According to LDA, O₈Si₂TaY (space group I-4m2) has a formation energy from the elements of -3.39 eV atom⁻¹.
According to r2SCAN+D3(BJ)-ATM, BaAg2Ge3 (space group P6/mmm) has a formation energy from the elements of -0.15 eV atom⁻¹.
At the HSE06 level, AlO₆Pb₂Ta (space group P4/mmm) shows a formation energy from the elements of -2.27 eV atom⁻¹.
At the HSE06 level, Ag₅Ca (space group F-43m) shows a formation energy from the elements of -0.15 eV atom⁻¹.
At the SevenNet-0 (machine-learned potential) level, BiTeZn (space group Pmn2₁) (remark: doubtful: it relaxed to a cell whose proportions differ from the given one's by over 8%) shows a formation energy from the elements of -0.08 eV atom⁻¹.
At the HSE06 level, GaIn₂Sb₃ (space group P3m1) (remark: doubtful: it includes the strain energy of another functional's geometry) shows a formation energy from the elements of -0.21 eV atom⁻¹.
At the r2SCAN+rVV10+SOC level, CsF₅Sn₂ (space group I4/mmm) shows a formation energy from the elements of -2.58 eV atom⁻¹.
According to LDA, CdInNSc₂ (space group P4/mmm) has a formation energy from the elements of -0.89 eV atom⁻¹.
According to PBEsol, Bi₂EuIO₄ (space group P4/mmm) has a formation energy from the elements of -1.83 eV atom⁻¹.
According to MACE-MPA-0 (machine-learned potential), Ge₂VW₃ (space group P4/mmm) has a formation energy from the elements of 0.14 eV atom⁻¹.
According to r2SCAN+SOC, AlLuSi (space group I4₁md) has a formation energy from the elements of -0.54 eV atom⁻¹.
According to SG4, HfN₃RuTi (space group I4mm) has a formation energy from the elements of -1.10 eV atom⁻¹.
At the HSE06 level, AlGa₂N₂P (space group Imm2) shows a formation energy from the elements of -0.58 eV atom⁻¹.
According to PET-OMat-S (machine-learned potential), Ca₄Pd (space group Pm-3m) has a formation energy from the elements of -0.30 eV atom⁻¹.
At the MS-PBEl level, InLaMgZn (space group F-43m) shows a formation energy from the elements of -0.38 eV atom⁻¹.
At the PET-MAD-S 1.6 (machine-learned potential) level, CaCuAl (space group P-62m) shows a formation energy from the elements of -0.26 eV atom⁻¹.
At the MS-PBEl level, RhTa (space group P4/nmm) shows a formation energy from the elements of -0.41 eV atom⁻¹.
At the r2SCAN level, AuSbSe₂ (space group R-3m) shows a formation energy from the elements of -0.08 eV atom⁻¹.
At the HSE06 level, Cu₃Nb (space group I4/mmm) (remark: doubtful: it includes the strain energy of another functional's geometry) shows a formation energy from the elements of 0.16 eV atom⁻¹.
According to PET-MAD-S 1.6 (machine-learned potential), ScTa₅ (space group P-62m) has a formation energy from the elements of 0.24 eV atom⁻¹.
According to HSE06, CoIr₃Nb₂ (space group R-3m) (remark: doubtful: the cell isn't fully relaxed) has a formation energy from the elements of -0.34 eV atom⁻¹.
At the r2SCAN level, Hg2Zn4S3Se3 (space group P3m1) shows a formation energy from the elements of -0.66 eV atom⁻¹.
At the PBEsol level, O₈Ru₃Zr (space group Immm) shows a formation energy from the elements of -1.61 eV atom⁻¹.
According to HSE06, Cs4K2Rb2Se3S (space group Fmm2) has a formation energy from the elements of -1.13 eV atom⁻¹.